crystal  symmetry  system  theory  remark  result
amorphous WO3  -  reaction W-O + H2O → W-OH + H-O of one molecule with one W-O bond, at one 1.94 Å bond picked as typical, with the attacked W bonded to 6 O, and the leaving O to 2 W at an angle of 121° to the bond  transition-state theory on r²SCAN+rVV10  not checked against measurements; a learned potential made the glass; other bonds change too; its cells are open ones, with large voids; the search is unsure in glasses with a metal; the highest of 2 saddles; includes the molecule's move from another atom, where it may react more easily; rough, as the saddle's unstable mode wasn't resolved; a higher saddle may lie on the way; no tunnelling or back reaction  log10 of the rate constant in s⁻¹ (once the molecule is beside the bond, 400 °C) 0.8; log10 of the rate constant in s⁻¹ (once the molecule is beside the bond, 900 °C) 5.4
amorphous In-Ga-Zn oxide (In:Ga:Zn = 1:3:2)  -  O atom (neighbours Ga at 1.86 Å (which has 4 O), Ga at 2.04 Å (5 O), Zn at 2.14 Å (5 O), In at 2.41 Å (6 O); 2.33 Å from the defect) at an O vacancy (charge +2; the missing O was bonded to 2 Ga and 1 Zn; nearest metals Ga at 2.0 Å, Zn at 2.2 Å, Ga at 2.2 Å, Ga at 2.9 Å and Ga at 2.9 Å), 1 eV broadening, energy scale calibrated to ZnO's measured peak  r²SCAN with a full core hole  such values missed their lab check; a learned potential made the glass  onset of the O K-edge absorption (where the cross-section reaches 0.25 Mb) 532.34 eV; centroid of the O K-edge absorption (over 528 to 548 eV) 538.11 eV; peak energy of the O K-edge absorption (1st of 2 peaks) 534.2 eV; peak energy of the O K-edge absorption (2nd of 2 peaks) 538.5 eV
amorphous phase of In-Ga-Zn-O with 2:1:3 cation stoichiometry  -  O atom (bonded to 1 In, 1 Ga and 2 Zn at 1.87 to 2.31 Å), no defects, quench #4  r2SCAN  such values missed their lab check; a learned potential made the glass; the sign means little, as η is near 1  quadrupole coupling C_Q of ¹⁷O -2.83 MHz; field-gradient asymmetry η 0.95
free-standing (111) slab of polar orthorhombic (Pca21) Hf<sub>0.5</sub>Zr<sub>0.5</sub>O<sub>2</sub> with 6 cation layers  -  polar axis c, Hf and Zr in alternate planes, with 1 × (OH⁻ added on the positive face and H⁺ added on the negative face), doped with 2 La for Hf and 1 O vacancy per 45 Å² cell, dopants in the outermost cation layer at the polarization's positive face  one-shot HSE06 on r²SCAN+rVV10 orbitals and geometries  not checked against measurements  solution energy (taking up hexagonal La2O3 and giving off monoclinic HfO2) -1.112 eV per La
hydroxylated α-Al<sub>2</sub>O<sub>3</sub>(0001) surface with 15.3 bridging OH groups per nm²  -  C atom (in a molecule with no bond to the surface; bonded to 3 H and C; one of 12 alike) of intact adsorbed Hf(OtBu)4, surface concentration Γ = 0.73 nm⁻²  HSE06 ΔSCF on r²SCAN+rVV10 geometries  its lab check passed, but had no case like this  core-level C 1s binding energy (from the vacuum level of the adsorbate-free surface, calibrated to one measured line) 289.25 eV
cubic yttrium sesquioxide  -  Hf–vacancy complex (Hf<sub>Y</sub>–Vac<sub>O</sub>), most favourable atomic arrangement for each defect charge  DD-r²SCAN  a doubtful electronic state; not checked against measurements  relaxation volume (charge -1, Fermi level at the valence band top) -0.2 Å³; relaxation volume (charge -1, Fermi level at the conduction band bottom) -4.9 Å³; slope of the formation energy with tensile biaxial strain in the (001) plane (charge -1, Fermi level at the valence band top, minimum over orientations) -2 meV/%; slope of the formation energy with tensile biaxial strain in the (001) plane (charge -1, Fermi level at the valence band top, maximum over orientations) 10 meV/%; slope of the formation energy with tensile strain under uniaxial stress along [110] (charge -1, Fermi level at the valence band top, minimum over orientations) -31 meV/%; slope of the formation energy with tensile strain under uniaxial stress along [110] (charge -1, Fermi level at the valence band top, maximum over orientations) 39 meV/%
*(CH<sub>3</sub>)<sub>3</sub>CNH<sub>2</sub> → *CH<sub>3</sub>C(CH<sub>2</sub>)(CH<sub>3</sub>)NH<sub>2</sub> + *H on CO*-precovered Ru(0001), 7.9 CO* nm⁻²  -  periodic surface cell of 1.02 square nanometres  RPBE//rev-vdW-DF2  any barrier to entering the layer is left out  energy of the transition state relative to the gas-phase reactant 1.42 eV
gaseous AlMe(nBu)  -  name: butyl(methyl)aluminium  G0W0@ωB97X-D3(BJ)//ωB97X-D3(BJ)  not checked against measurements  binding energy of occupied level 7 (counted from the highest, with levels of like energy grouped) 12.8 eV; binding energy of occupied level 8 (counted from the highest, with levels of like energy grouped) 13.2 eV; binding energy of occupied level 9 (counted from the highest, with levels of like energy grouped) 13.7 eV; binding energy of occupied level 10 (counted from the highest, with levels of like energy grouped) 14.6 eV; binding energy of occupied level 11 (counted from the highest, with levels of like energy grouped) 15.7 eV; binding energy of occupied level 12 (counted from the highest, with levels of like energy grouped) 16.0 eV
reaction Hf(N(CH3)2)3(Cp)* → Hf(CH3NCH2)(N(CH3)2)2(Cp)* + H* on Si-terminated HfSi(210) (axes b < c < a)  -  -  RPBE//rev-vdW-DF2  this method puts whole depositions too far uphill  reaction energy (each species adsorbed separately) 0.26 eV
a rearranged form of fluorinated monoclinic HfO2(-111), with F, after adsorbing 4.6 HF per nm²  -  1.31 nm² cell  r²SCAN+rVV10  a rebuilt layer, which a real surface needn't reach  mean Bader charge (added F bonded to 2 Hf) -0.75 e; mean F-Hf bond length (added F bonded to 2 Hf) 2.087 Å
amorphous Ga-Zn oxide (Ga:Zn = 1:2)  -  O atom (bonded to 1 Ga and 2 Zn; 3.18 Å from the defect) at an O vacancy with one H 2.1 Å away (charge +1; as H on metal; the missing O was bonded to 3 Ga; the metals nearest to the vacant site are Ga at 1.9 Å, Ga at 2.2 Å, Ga at 2.4 Å, Zn at 2.6 Å and Zn at 2.7 Å)  r2SCAN  not checked against measurements; a learned potential made the glass; without the cell's charged background, about 0.2 eV higher per unit of positive charge; with the core hole its sign may differ  initial-state O 1s binding-energy shift (relative to its element's mean in the defect-free film) -0.34 eV; initial-state O 1s binding-energy shift (relative to the same atom without the defect) 0.25 eV
reaction Ir(acac)(CO)2* → Ir(CH3C(O)CC(CH3)O)(CO)2* + H* on Ir(211) precovered with 1.6 acac per nm²  -  1.82 nm² cell, acac: acetylacetonate  harmonic transition-state theory on optB88-vdW//rev-vdW-DF2  the same calculation in rev-vdW-DF2 missed its lab check on clean surfaces' barriers; the layer has a lower arrangement that the search missed; the layer rearranges into a higher form than its reference, and a lower one may exist; the search may have missed a lower arrangement of the layer; may be too fast, as any rise to the separated fragments isn't counted  log10 of the reaction probability per collision from the gas (300 °C, if the layer doesn't block it) 0.0
NbN (niobium(III) nitride)  P-6m2  F hopping between interstitial positions  PBEsol on rescaled r²SCAN geometries  not checked against measurements  migration barrier for diffusion in three dimensions (without zero-point energy) 3.96 eV; migration barrier for diffusion in three dimensions (with zero-point energy from r2SCAN) 3.92 eV
amorphous SiO<sub>2</sub> surface model (OH coverage = 4.1 nm⁻²)  -  band of the O-H stretch of hydrogen-bonded OH bonded to Si (the lower in wavenumber of 2 such; 2 modes per cell) at the reacting site after the step O-H* + Si(nPr)(OMe)3 → O-Si(OMe)3* + C3H8, slab model with a cell area of 1.5 nm²  PBEsol  one small patch, and a learned potential made the glass; the product may have lower forms  mean length of the stretching bonds 1.005 Å
NbSi<sub>2</sub> (niobium disilicide)  P6<sub>2</sub>22  Hf atom occupying a Si lattice site (Hf<sub>Si</sub>)  r2SCAN  -  Bader charge of Hf 1.23 e; magnetic moment of Hf 0 μB; relaxation volume 11.0 Å³; shortest Hf-Si distance 2.68 Å; shortest Hf-Nb distance 2.74 Å
gas-phase ligand exchange between Si(CH<sub>3</sub>)<sub>3</sub>(N(CH<sub>3</sub>)<sub>2</sub>) and SiCl(CH<sub>3</sub>)<sub>3</sub> to give SiCl(CH<sub>3</sub>)<sub>2</sub>(N(CH<sub>3</sub>)<sub>2</sub>) and Si(CH<sub>3</sub>)<sub>4</sub>  -  -  ωB97X-D3(BJ)  -  transition-state entropy at 298 K and 1 bar (relative to the separated reactants, singlet path, step 2 of 2) -185.7 J/(mol K); zero-point contribution to the transition-state enthalpy (relative to the separated reactants, singlet path, step 2 of 2) 5.1 kJ/mol